tetragonal ThOSe in P4/nmm by r2SCAN, averaged at 300 K, over all directions => mean hole mass 0.49 mₑ
delafossite CuTaN2 in R-3m by r2SCAN+rVV10, averaged at 300 K => mean hole mass 0.40 mₑ
Ca2GeO4 in Fd-3m by r2SCAN+rVV10, averaged at 300 K => mean hole mass 3.57 mₑ
Zn2SiO4-III by r2SCAN+rVV10, averaged at 300 K => mean hole mass 1.97 mₑ
orthorhombic Ra2Y2O5 (radium yttrium oxide) in Pbam by r2SCAN, averaged at 300 K, over all directions => mean hole mass 4.53 mₑ
monoclinic SrSiN2 in P21/c by r2SCAN, averaged at 300 K, over all directions => mean hole mass 1.23 mₑ
SrAl2S4 in Cccm by r2SCAN, averaged at 300 K, over all directions => mean hole mass 1.07 mₑ
monoclinic ordered Na0.5Li0.5NiIO6 in P2 by r2SCAN+U+rVV10, without spin-orbit coupling, averaged at 300 K, over all directions => mean hole mass 4.13 mₑ
thortveitite (Sc2Si2O7) in C2/m by r2SCAN+rVV10, averaged at 300 K => mean hole mass 3.72 mₑ
monoclinic B4C in Cm by r2SCAN, without spin-orbit coupling, averaged at 300 K, over all directions => mean hole mass 0.58 mₑ
Cu2ZnSiTe2S2 in C2 by r2SCAN, averaged at 300 K, over all directions => mean hole mass 0.99 mₑ
BaAg2SnS4 in I222 by a calculation of effective masses (r2SCAN on HSE06's structure, without spin-orbit coupling) => mean hole mass 0.52 mₑ, hole mass in the lightest direction 0.39 mₑ, hole mass in the heaviest direction 0.87 mₑ, density-of-states mass of the holes 0.53 mₑ, holes' distance to the next band at their edge 1.68 eV, holes' least distance to the next band, among the states near their edge 1.55 eV
monoclinic Ba2ZnSi2O7 in C2/c by r2SCAN+rVV10, without spin-orbit coupling, averaged at 300 K, over all directions => mean hole mass 3.43 mₑ
tetragonal RaInAlSe4 (radium indium aluminum selenide) in P4/nbm by r2SCAN+rVV10, without spin-orbit coupling, averaged at 300 K, over all directions => mean hole mass 1.06 mₑ
CaZrSi2O7 in C2 by r2SCAN+rVV10, averaged at 300 K => mean hole mass 3.73 mₑ
half-Heusler TiPtSn in F-43m by r2SCAN, averaged at 300 K, over all directions => mean hole mass 1.23 mₑ
rhombohedral Ca4ZnO5 (calcium zinc oxide) in R-3m by r2SCAN+rVV10, averaged at 300 K => mean hole mass 1.90 mₑ
orthorhombic ordered Mg0.5Zn0.5S in Pna21 by r2SCAN, averaged at 300 K, over all directions => mean hole mass 1.62 mₑ
trigonal SrZn4O5 (strontium zinc oxide) in P3m1 by r2SCAN, averaged at 300 K, over all directions => mean hole mass 2.08 mₑ
tetragonal Ba5Sb2O2 in P4/mmm by r2SCAN, averaged at 300 K, over all directions => mean hole mass 0.36 mₑ
hexagonal BaGeSi3O9 in P-6c2 by r2SCAN+rVV10, averaged at 300 K => mean hole mass 2.86 mₑ
monoclinic RbCuZrTe3 (rubidium copper zirconium telluride) in P21/m by r2SCAN+rVV10, without spin-orbit coupling, averaged at 300 K, over all directions => mean hole mass 0.47 mₑ
melilite-type Ba2CdGe2O7 by r2SCAN+rVV10, without spin-orbit coupling, averaged at 300 K, over all directions => mean hole mass 4.28 mₑ
tetragonal Zn3BeSe4 (zinc beryllium selenide) in I-42m by r2SCAN, without spin-orbit coupling, averaged at 300 K, over all directions => mean hole mass 0.65 mₑ
orthorhombic BeSiN2 in Pna21 by r2SCAN+rVV10, averaged at 300 K => mean hole mass 1.65 mₑ
tetragonal Sr4Ti3O10 (strontium titanium oxide) in I4/mmm by r2SCAN, without spin-orbit coupling, averaged at 300 K, over all directions => mean hole mass 2.53 mₑ
ferrielectric CuInP2S6 by r2SCAN, averaged at 300 K, over all directions => mean hole mass 1.09 mₑ
trigonal Sc2In4O9 (scandium indium oxide) in P-3c1 by r2SCAN, without spin-orbit coupling, averaged at 300 K, over all directions => mean hole mass 2.06 mₑ
chalcopyrite AgAlSe2 in I-42d by r2SCAN+rVV10, averaged at 300 K => mean hole mass 1.13 mₑ
monoclinic NaBiO2 (sodium bismuth oxide) in C2/c by r2SCAN, averaged at 300 K, over all directions => mean hole mass 0.84 mₑ
rhombohedral CdAl4Sb4S in R3m by a calculation of effective masses (r2SCAN on HSE06's structure, without spin-orbit coupling) => mean hole mass 0.58 mₑ, hole mass in the lightest direction 0.39 mₑ, hole mass in the heaviest direction 7.82 mₑ, density-of-states mass of the holes 1.27 mₑ, holes' distance to the next band at their edge 0.00 eV, holes' least distance to the next band, among the states near their edge 0.00 eV
cubic AlSb (aluminum antimonide) in F-43m by r2SCAN+rVV10, averaged at 300 K => mean hole mass 0.38 mₑ [measured: hole mass 0.4 m_e]